formula & space group & system & functional & remark & result \\
\hline
tetragonal P42/nmc Hf0.5Zr0.5O2 with Sc substituting 3.12% of the cation sites and H substituting 1.56% of the anion sites & - & zero stress, one Zr16Hf15ScO63H special quasirandom structure (SQS) & DFT-LDA & not checked against measurements & mean electronic dielectric constant 5.43 \\
(101) face of α-cristobalite (SiO2) bearing 4.9 single silanols (≡Si–OH) per square nanometre & - & reaction O-H* + In(NMe2)3 → O-In(NMe2)2* + HNMe2 (first ligand exchange), lateral cell size 1.63 nm² & HSE06-D3(BJ)//r2SCAN+rVV10 & r2SCAN+rVV10 missed its lab check on barriers; no saddle was found; other bonds change too & effective activation barrier E_eff (maximum height of any state above any preceding state, desorption included) 0.92 eV \\
surface reaction of adsorbed WCl6 with adsorbed H, giving adsorbed WCl5 and HCl, on Si-terminated tetragonal WSi2(112) carrying 7.2 pre-adsorbed H per nm² & - & lateral cell area: 1.24 nm² & harmonic transition-state theory on optB88-vdW//rev-vdW-DF2 & the same calculation in rev-vdW-DF2 missed its lab check on clean surfaces' barriers; the layer rearranges into a higher form than its reference, and a lower one may exist; a ligand has nearly left the adsorbed molecule; may be too fast, as any rise to the separated fragments isn't counted & log10 of the forward rate coefficient in s⁻¹ per surface site at 200 °C, for unit coverages of the reactants -8.2; log10 of the forward rate coefficient in s⁻¹ per surface site at 300 °C, for unit coverages of the reactants -4.4; log10 of the forward rate coefficient in s⁻¹ per surface site at 400 °C, for unit coverages of the reactants -1.8 \\
regular Hf–O bond near the HfO2/Ge(001) interface & - & 1.8 Å into the amorphous HfO2 from interface 1, the upper (001) face of Ge against HfO2, total charge 0, reaction: among the atoms of Hf-O + H2O, a step that breaks Ge-Ge, O-Hf, O-Hf, Hf-O and O-H and forms Ge-O, Hf-O, Hf-O and O-H & HSE06 + transition-state theory with a kT/h prefactor & one path at one site in one model; a more direct path may be much lower; an end point may not be fully relaxed; r2SCAN's zero-point terms may not suit the hybrids; not checked against measurements & log10(k_reverse [s⁻¹]) at 125 °C, incl. ZPE -16.6; log10(k_reverse [s⁻¹]) at 400 °C, incl. ZPE -4.3 \\
H interstitial close to the Si(001)/Si2N2O interface & - & Δz = 0.5 Å into Si from interface 1, 1 Si bonded in the +1 state, 1 Si in the -1 state & HISS & one site in one model; includes a wider rearrangement of the stack; not converged with the cell's size; the same calculation in HSE06 missed its lab check & U_eff (q = 0) -0.55 eV \\
elementary step MoBr4* → MoBr3* + Br* on the Br-precovered (7.4 per nm²) Si-terminated Mo3Si(110) surface & - & lateral cell area: 1.35 nm² & r2SCAN+rVV10//rev-vdW-DF2 & the same calculation in rev-vdW-DF2 missed its lab check on clean surfaces' barriers; it binds differently on the clean surface & ΔETS relative to the clean surface (gas-phase reference for both) 5.10 eV \\
gaseous Ti(OMe)4(NHMe2) & - & name: (dimethylamine)tetramethoxotitanium & G0W0@ωB97X-D3(BJ)//ωB97X-D3(BJ) & not checked against measurements & BE of occupied level 13 (levels counted from the highest, degeneracies grouped) 14.7 eV; BE of occupied level 14 (levels counted from the highest, degeneracies grouped) 15.0 eV; BE of occupied level 15 (levels counted from the highest, degeneracies grouped) 15.3 eV; BE of occupied level 16 (levels counted from the highest, degeneracies grouped) 15.6 eV; BE of occupied level 17 (levels counted from the highest, degeneracies grouped) 16.1 eV; BE of occupied level 18 (levels counted from the highest, degeneracies grouped) 17.2 eV \\
alpha-aluminium oxide & - & defect pair of magnesium on the aluminum site and yttrium on the aluminum site, ground-state structure at each charge state q & HSEsol & the supercell may bias an open shell's anisotropy; not checked against measurements & gradient of formation energy against tensile biaxial strain, (001) plane, charge +1, p-type limit (EF at VBM) -492 meV/%; strain derivative of the defect formation energy for uniaxial stress along [100] (tensile strain positive), charge state +1, EF at the VBM, minimum over defect orientations -212 meV/%; maximum strain derivative of the defect formation energy over orientations, uniaxial tension along [100], charge state +1, Fermi level at the VBM -141 meV/% \\
a-In–Ga–Zn–O with cation ratio In:Ga:Zn = 10:1:1 & - & O atom (bonded to 4 In; 3.35 Å from the defect) at an O vacancy (charge 0; the missing O was bonded to 3 In and 1 Ga; nearest metals Ga at 1.7 Å, In at 1.9 Å, In at 2.4 Å, In at 2.9 Å and In at 3.5 Å) & r2SCAN meta-GGA & not checked against measurements; a learned potential made the glass; with the core hole its sign may differ & initial-state chemical shift of the O 1s binding energy from its mean in the defect-free film 0.35 eV; defect-induced initial-state shift in the O 1s binding energy of the same atom 0.03 eV \\
monoclinic P21/c Hf0.5Zr0.5O2 with 6.25% cation-site Eu doping and 1.56% of O sites vacant for charge compensation & - & zero stress, one Hf15Zr15Eu2O63 special quasirandom structure (SQS) & HSE06 on r2SCAN+rVV10 geometries & not checked against measurements & ΔE relative to the polar Pca2_1 phase -50.1 meV per formula unit \\
ZrO2(-111) (monoclinic, hydroxylated, bridging OH at 4.5 nm⁻²) & - & surface Zr atom (bonded to 6 O; 1.4 Å below the adsorbate-free surface's top heavy atom) beside intact adsorbed acetone, adsorbate coverage of 0.75 per nm² & r2SCAN on r2SCAN+rVV10 geometries & a bond of the surface opens & net Bader charge of the zirconium atom in the ground state 2.65 e; Bader charge of Zr with the core hole (hole charge included) 2.68 e \\
N vacancy near the interface of SiO2 on Si3N4 (model 2) & - & 0.0 Å into the a-Si3N4 from interface 1 & HISS & one site in one model; its rebonding leaves an atom further out short of a bond; the same calculation in HSE06 missed its lab check & ε(+1/0) − E_VBM, a-Si3N4 1.97 eV \\
aminated monoclinic HfO2 (001) carrying 3.8 μ-NH2 per nm² plus 3.8 μ-OH per nm² & - & recoil ejection of O from the surface, outward normal impulse on the oxygen atom, bound to the surface via 3 hafnium neighbors and recessed 2.63 Å from the highest atom, recoil energy 12.42 eV, one trajectory in a 1.06 nm² cell at 0 K & r2SCAN molecular dynamics & - & net potential-energy increase ΔEp after 4.45 fs 0.81 eV; net potential-energy increase ΔEp after 9.15 fs 2.41 eV; net potential-energy increase ΔEp after 13.42 fs 4.12 eV; net potential-energy increase ΔEp after 19.33 fs 6.23 eV; net potential-energy increase ΔEp after 26.44 fs 7.69 eV; net potential-energy increase ΔEp after 33.15 fs 8.42 eV \\
a-In–Ga–Zn–O with cation ratio In:Ga:Zn = 2:1:3 & - & O atom (bonded to 1 In, 1 Ga and 1 Zn; 2.97 Å from the defect) at an O vacancy holding one H (charge +1; as H on metal; the missing O was bonded to 2 In and 2 Zn; nearest metals Zn at 2.0 Å, In at 2.3 Å, In at 2.3 Å, Zn at 3.0 Å and Zn at 3.1 Å) & r2SCAN meta-GGA & such values missed their lab check; a learned potential made the glass & nuclear quadrupole coupling constant C_Q of ¹⁷O 5.18 MHz; quadrupolar asymmetry 0.45 \\
clean Al(111) & - & ordered monolayer of the phosphonic acid C10H6F17O3P (R-PO(OH)2 → RPO3* + H2, R = 1H,1H,2H,2H-perfluorodecyl), areal density 2.9 nm⁻², 1-molecule supercell & rev-vdW-DF2 & this kind of calculation missed its lab check; such tilts were far too large & chain tilt with respect to the substrate normal 48 ° \\
hexagonal gallium(III) nitride & - & defect pair of scandium on the gallium site and a nitrogen vacancy, charge +1, atom: Sc with 3 N at 2.04 to 2.06 Å, part of the defect & HSE06 ΔSCF on r2SCAN geometries & such values missed their lab check, which had only other elements & ΔEB(Sc 2p) relative to Sc_Ga (q = 0) 0.85 eV \\
rutile titania & - & titanium vacancy, M_tot = 2 μ_B at q = 0, M_tot = 1 μ_B at q = -1 & HISS & one charge is never the lowest (negative U); depends on the cell's size & mass-weighted atomic displacement between the relaxed 0 and -1 charge states 5.71 amu^½ Å; largest atom displacement on changing charge state, 0/-1 0.98 Å \\
the transition state of the gas-phase ligand exchange Ru(acac)3 + BH3 → RuH(acac)2 + BH2OC(CH3)(CHC(CH3)(O)) & - & doublet path, step 2 of 2; acac: acetylacetonate & ωB97X-D3(BJ) & - & absolute value of the imaginary frequency 152 cm⁻¹; bond length d_Ru–B of the additional bond between the two reacting species 2.23 Å; Mayer bond order of the additional Ru–B bond between the two reactants 0.43; bond length d_Ru–H of the additional bond between the two reacting species 1.90 Å; Mayer bond order of the additional Ru–H bond between the two reactants 0.25; net Hirshfeld charge on the first reactant moiety 0.15 e \\
Si-terminated HfSi(210) slab with SiI4 adsorbed (bulk axes b < c < a) & - & - & optB88-vdW//rev-vdW-DF2 & the same calculation in rev-vdW-DF2 missed its lab check; an adsorbate has partly split; a pose with a barely broken bond is lower; some starts fell apart, so it may be short-lived & Ead (negative = bound) -3.50 eV; E_form (ref. HI(g), SiH4(g), H2(g)) -6.23 eV \\
bare Si0.5Ge0.5(100) slab with surface dimers buckled in a p(2 × 2) pattern & - & Cl atom (bonded to Mo, and to Si of the surface) of intact adsorbed MoO2Cl2, adsorbate coverage of 0.82 per nm² & r2SCAN on r2SCAN+rVV10 geometries & one random arrangement of the alloy; at best metastable, as a reacted form is lower & net Bader charge of the chlorine atom in the ground state -0.65 e \\
ordered AlSb0.125As0.875 & F-43m & vanadium on the aluminum site, ordered alloy, 16e Wyckoff site, As3Sb1 coordination, average bond length 2.49 Å, chemical potentials of the pure elements & r2SCAN with HSE06 band edges & not checked against measurements & defect formation enthalpy with the Fermi energy at midgap 1.15 eV; defect charge state q (EF at midgap) 0.00 e \\
reaction Ti(N(CH3)2)2Cl2* + H* → Ti(N(CH3)2)Cl2* + HN(CH3)2* on Si-terminated C49-TiSi2(021) (axes a < c < b) & - & - & rev-vdW-DF2 & this method missed its lab check & reaction barrier referenced to the separately adsorbed reactants 1.79 eV \\
HfSiO4 & I41/amd & Si on Hf's site next to a vacancy of Hf, in its lowest form at each charge & HSE06 hybrid DFT & the supercell may bias an open shell's anisotropy; not checked against measurements & lowest of the three principal elastic dipole components, charge -1, Fermi level pinned to the VBM (positive = lattice dilation) 2.1 eV; P2 (principal elastic dipole components ordered P1 ≤ P2 ≤ P3, positive = expansive), q = -1, EF = E_VBM 11.6 eV; largest principal elastic dipole component, q = -1, Fermi level referenced to and set at the VBM (positive sign for lattice dilation) 23.4 eV \\
amorphous In-Ga-O with In:Ga = 2:1 & - & O atom (bonded to 1 In and 2 Ga; 2.70 Å from the defect) at an O vacancy holding one H (charge +1; as H on metal; the missing O was bonded to 4 In; nearest metals In at 2.2 Å, In at 2.2 Å, In at 2.4 Å, In at 2.6 Å and In at 3.6 Å) & r2SCAN meta-GGA & not checked against measurements; a learned potential made the glass; without the cell's charged background, about 0.2 eV higher per unit of positive charge; with the core hole its sign may differ & initial-state chemical shift of the O 1s binding energy from its mean in the defect-free film -0.32 eV; defect-induced initial-state shift in the O 1s binding energy of the same atom 0.26 eV \\